Calculated properties

With r²SCAN+D3(BJ), we obtain for rhombohedral antimony telluride (#166) (on the lattice of Pt2Te3) an average nearest-neighbor distance ⟨d_NN⟩ of 2.839 angstrom and an average distance from the Sb site to its 6 nearest neighbors of 2.839 angstrom.